Computed values

## tin at the Σ9 (114)[11̄0] symmetric tilt grain boundary in fcc rhodium, one solute per 1.23 nm² of GB, occupying the Rh site that is most compressed
DFT (r2SCAN) results
remark: this method missed its lab check
solute binding energy relative to a substitutional site in bulk Rh, negative if bound: 0.12 eV